compound	case	theory	remark	initial-state energy relative to the isolated neutral dangling bond, gas-phase H2 and a hole at the Ge valence-band maximum [eV]
Ge3≡Ge• dangling bond near the SiO2/Ge(001) interface	0.7 Å into the Ge from interface 1, total charge +1, reaction: Ge-H + H on an anion → bare Ge + H2	HISS	one path at one site in one model; the reactants have a lower arrangement; not checked against measurements	-0.16
Ge3≡Ge• dangling bond near the GeO2/Ge(001) interface	0.9 Å into the Ge from interface 1, total charge +1, reaction: Ge-H + H in a bond of the channel → bare Ge + H2	HISS	one path at one site in one model; an end point may not be fully relaxed; the reactants have a lower arrangement; not checked against measurements	0.06
a Ge dangling bond (backed by three Ge) near the interface of HfO2 on Ge(001)	0.7 Å into the Ge from interface 2, the lower (001) face of Ge against HfO2, total charge +1, reaction: Ge-H + H in a bond of the channel → bare Ge + H2	HSE06 hybrid DFT	one path at one site in one model; an end point may not be fully relaxed; may include a change elsewhere in the stack; the reactants have a lower arrangement; not checked against measurements	0.15